DFT results

BeCdGe₂As₄ (#121) was studied in r²SCAN+rVV10, where its shear modulus equals 41 GPa and its Young's modulus equals 103 GPa.